formula; space group; case; functional; mean distance to the nearest neighbour [Å]; distance between the film's outermost nuclei [Å]; shortest distance between two atoms [Å]
InGa2P3; P3m1; (11-20) surface, 7.9 Å film; GGA-PBEsol; 2.362; 6.779; 2.315
MgCdZn₃S₅; R3m, rhombohedral; (112̄0) surface, 5.8 Å film; GGA-PBEsol; 2.303; 4.481; 2.235